Simulation summary

otherwise H-covered Si(110), band of the wag of H bonded to two Si (one mode per cell) at the reacting site after the step Si2H5* → SiH* + SiH4(g) (at two bonded surface atoms (Si-Si2H5 and Si-H)), 1.3 nm² cell
functional: DFT (PBEsol)
remark: the product may have lower forms
ω_harm: 677 cm-1